| Compound | Symmetry | Case | Functional | Remark | Result |
|---|---|---|---|---|---|
| monoclinic Ga19 P15 Sb6 Sn2 | Cm | close pair | HSE06 | - | computed highest occupied to lowest unoccupied eigenvalue gap 0.000 eV |
| chalcopyrite AgInS2 | I-42d | Ir substituting for In, 1 in 8 | LDA | doubtful: the moment doesn't fit the electron count, so bands are partly filled on this k-mesh | M_tot per cell 0.889 Bohr magnetons; largest local spin magnetic moment μ_spin 0.398 Bohr magnetons |
| hexagonal Al1 Cu2 Ti1 | P6_3/mmc | neutral antisite Ti on the Al sublattice, 32-atom cell | PBEsol | - | D(E) averaged from about 0.4 eV below to about 0.4 eV above EF 0.572 states/eV per atom |
| monoclinic Cu1 Ni1 V2 | C2/m | - | r²SCAN | doubtful: the cell and its end members may not have kept one structure | energy relative to the composition-weighted average of VNi and VCu in their Pmma forms 23.72 meV/atom |
| tetragonal Bi1 Ga1 Pt2 Zr2 | I-42d | Si atom occupying a Ga lattice site, 1 in 4 | r²SCAN | - | unit cell dimension a 6.354 angstrom; length of lattice vector c 12.65 angstrom; average distance from the dopant site to its 4 nearest neighbors 2.606 angstrom; per-atom volume change ΔV/V0 -0.333 % |
| monoclinic tritin tetraoxide | P2_1/c | - | r2SCAN+rVV10 | - | mean atomic volume 16.1 Å3/atom |
| tetragonal Ag1 Al2 Ni3 Ti6 | I4mm | - | EAM (force field) | - | transverse elastic wave velocity in the polycrystal 2.398 km s⁻¹; Debye temperature derived from elastic moduli 319.0 K |
| γ-indium(II) selenide | - | Ta atom occupying a Se lattice site (site 2 of 2), 1 in 14 | LC-ωPBE | - | M_tot per cell 1 Bohr magnetons; largest local spin magnetic moment μ_spin 0.698 Bohr magnetons |
| monoclinic C5 Ta2 Zr3 | C2/m | W atom occupying a Ta lattice site, 1 in 6 | r²SCAN | - | D(E) averaged from about 0.4 eV below to about 0.4 eV above EF 0.264 states/eV per atom |
| tetragonal Cu1 Ru4 Zr5(101) slab | P4/mmm | 12.6 Å film | r²SCAN | - | mean nearest-neighbor separation 2.711 angstrom; film thickness measured between the outermost atomic centers 11.53 angstrom; shortest interatomic distance 2.548 angstrom |
| orthorhombic Ge4 Ir1 Rh3 Y2 | C222 | Bi atom occupying a Ge lattice site (next to 1 Ge and 4 Rh), 1 in 12 | LDA | - | D(E) averaged from about 0.4 eV below to about 0.4 eV above EF 0.502 states/eV per atom |
| Cu8Ni4In3Sn | I4mm | - | SOGGA11 | doubtful: it includes the strain energy of another functional's geometry | energy relative to the composition-weighted average of Cu2NiSn and Cu2NiIn in their P4/nmm forms -0.363 meV/atom |
| tetragonal C1 N2 Nb1 Zr2(001) slab | I4/mmm | 13.7 Å film | PBEsol | - | WF 2.48 eV |
| tetragonal Al5 Ni1 Ta1 Ti1 | P4/mmm | Cd atom occupying an Al lattice site (next to 8 Al and 4 Ta), 1 in 20 | r²SCAN | doubtful | M_tot per cell 6.013 Bohr magnetons |
| rhombohedral In4 Mg1 Mn1 Se8 | R3m | Bi atom occupying a Se lattice site (next to 3 In and 1 Mg), 1 in 16 | HSE06 | not the ground state | M_tot per cell 9.232 Bohr magnetons; largest local spin magnetic moment μ_spin 4.609 Bohr magnetons |
| tetragonal dichromium boride | - | Co atom occupying a Cr lattice site, 1 in 16 | v2-sregTM | - | D(E) averaged from about 0.4 eV below to about 0.4 eV above EF 0.778 states/eV per atom |
| rhombohedral Al3 C1 | R-3m | - | SCAN | - | D(E) averaged from about 0.4 eV below to about 0.4 eV above EF 0.229 states/eV per atom |
| hexagonal La3 Ni1 Sn1(10-10) slab | P6_3/mmc | 6.4 Å film | r²SCAN | - | mean nearest-neighbor separation 2.915 angstrom; film thickness measured between the outermost atomic centers 4.706 angstrom; shortest interatomic distance 2.760 angstrom |
| Zr2TiS3Se3 | - | sheet | GFN1-xTB (tight binding) | - | computed highest occupied to lowest unoccupied eigenvalue gap 0.116 eV |
| Sc3AuIn2 | P4/mmm | Sn substituting for In, 1 in 8 | MS-B86bl | doubtful: it includes the strain energy of another functional's geometry | energy of substitution -0.24 eV |
| monoclinic S8 Sn2 Ta1 Zr1 | P2/m | neutral S-site vacancy (site 1 of 4), 24-atom cell, from the pure elements | HSE06+D3(BJ) | doubtful: it includes the strain energy of another functional's geometry | defect formation energy 2.28 eV |
| cubic Mo1 Pd1 Ti2 | Fm-3m | neutral Pd-site vacancy, 32-atom cell | r2SCAN+SOC | - | D(E) averaged from about 0.4 eV below to about 0.4 eV above EF 0.591 states/eV per atom |
| triclinic Al19 Mg1 Mo4 | P1 | close pair | PBEsol | - | D(E) averaged from about 0.4 eV below to about 0.4 eV above EF 0.242 states/eV per atom |
| orthorhombic Ca1 Mo2 O4 | Imma | - | r²SCAN | - | computed maximum bandgap in the neighbourhood of the Fermi energy 1.019 eV; computed highest occupied to lowest unoccupied eigenvalue gap 1.019 eV |